crystal; space group; system; functional; average electron effective mass [m₀]
BeCl2; Ibam; lattice parameters set to BeBr2 values; LDA+SOC; 0.46
InSe; -; 2D slab, +1.6% uniaxial strain along the shortest lattice vector; DFT-PBEsol; 0.17
Al2GaSc3N6; Cm; -; DFT-PBEsol; 0.73
BiInRb2Br6; R3; -; DFT (r2SCAN); 0.43